YBi2O4Cl [P4/mmm] was studied in r2SCAN+rVV10, where its magnetic moment equals 0.00 μB per atom.